Relaxed structures from a DFT study of the aqueous cleavage of the Si-Si bond of SiF3-SiH(SiH3)2 (a cluster model of silicon) by HF2⁻; 3 further explicit waters

They can include metastable forms and fragments. Learned potentials proposed many of the starting structures.

The reactants' complex (5 F, 14 H, 3 O and 4 Si atoms, charge -1, singlet), relaxed in B3LYP-D4 in a continuum of water:
26
pbc="F F F"
F 2.804 -1.159 0.773
Si 1.463 -0.482 0.153
F 0.766 -1.776 -0.511
F 0.654 -0.144 1.499
Si 2.125 1.242 -1.251
Si 1.755 0.555 -3.464
Si 0.958 3.198 -0.69
F -2.568 -0.126 0.23
F -0.629 0.537 -0.778
O -1.264 -2.388 3.305
O -1.858 -2.709 0.636
O -2.419 0.181 2.972
H 3.59 1.407 -1.034
H 2.369 -0.778 -3.703
H 0.3 0.476 -3.743
H 2.373 1.537 -4.392
H 0.46 3.13 0.706
H 1.873 4.366 -0.805
H -0.181 3.405 -1.616
H -1.585 0.227 -0.284
H -1.466 -2.599 2.359
H -1.801 -3.008 3.82
H -2.186 -1.798 0.458
H -1.012 -2.749 0.162
H -2.5 0.143 1.996
H -2.024 -0.688 3.201

The products' complex (5 F, 14 H, 3 O and 4 Si atoms, charge -1, singlet), relaxed in B3LYP-D4 in a continuum of water:
26
pbc="F F F"
F 1.224 -1.929 -1.219
Si 0.323 -2.327 0.173
F 1.233 -3.738 0.33
F -0.873 -3.106 -0.705
Si -1.305 2.107 0.05
Si -2.451 0.789 -1.524
Si -1.305 1.18 2.209
F -0.409 -2.621 1.663
F -0.472 -0.837 0.06
O 1.698 -1.427 1.165
O 1.747 0.472 -2.33
O 2.674 0.788 0.216
H -1.951 3.451 0.109
H -3.268 -0.262 -0.867
H -1.52 0.153 -2.49
H -3.385 1.644 -2.311
H 0.025 0.635 2.583
H -1.647 2.231 3.209
H -2.323 0.106 2.336
H 2.392 0.809 -0.734
H 1.41 -1.218 2.07
H 2.079 -0.566 0.781
H 0.948 0.985 -2.524
H 1.422 -0.407 -2.039
H 3.643 0.761 0.197
H 0.093 2.33 -0.406

An intermediate (5 F, 14 H, 3 O and 4 Si atoms, charge -1, singlet), relaxed in B3LYP-D4 in a continuum of water:
26
pbc="F F F"
F 3.001 -0.058 0.463
Si 2.152 0.68 -0.734
F 3.05 1.773 -1.571
F 2.611 -0.547 -1.834
Si -0.099 0.243 -1.206
Si -0.438 -2.072 -1.346
Si -0.559 1.157 -3.318
F 1.73 1.948 0.386
F -1.813 1.676 2.636
O 0.551 1.302 2.731
O -2.29 -1.009 2.113
O 0.404 -1.38 2.582
H -1.039 0.842 -0.221
H -1.886 -2.413 -1.281
H 0.102 -2.594 -2.629
H 0.247 -2.786 -0.234
H -0.396 2.636 -3.313
H 0.38 0.592 -4.323
H -1.947 0.851 -3.761
H -0.778 1.551 2.667
H 0.61 0.306 2.693
H 0.983 1.61 1.903
H -2.259 -0.036 2.23
H -2.641 -1.141 1.219
H -0.55 -1.379 2.325
H 0.875 -1.752 1.822

An intermediate (5 F, 14 H, 3 O and 4 Si atoms, charge -1, singlet), relaxed in B3LYP-D4 in a continuum of water:
26
pbc="F F F"
F -0.106 1.607 2.154
Si 0.383 1.298 0.546
F 1.733 2.331 0.708
F -0.572 2.642 0.021
Si 1.648 -0.653 1.16
Si 0.718 -2.648 0.349
Si 1.798 -0.96 3.479
F 0.784 1.022 -1.137
F -1.069 0.287 0.34
O -2.29 2.704 -2.031
O -2.348 0.167 -1.846
O -0.226 -0.453 -3.116
H 3.067 -0.665 0.671
H 0.514 -2.612 -1.13
H 1.542 -3.863 0.624
H -0.62 -2.904 0.955
H 0.444 -1.149 4.076
H 2.403 0.223 4.16
H 2.609 -2.142 3.896
H -1.584 -0.154 -2.461
H -3.102 3.167 -1.774
H -1.67 2.802 -1.268
H -1.923 0.133 -0.929
H -2.436 1.183 -2.013
H 0.299 0.026 -2.431
H 0.003 -1.389 -3.002
